crystal; space group; functional; density [g/cm³]; energy above competing phases [meV/atom]; cohesive energy [eV/atom]
O8Th3Zr; I-42m; r2SCAN; 8.95; 59; 7.88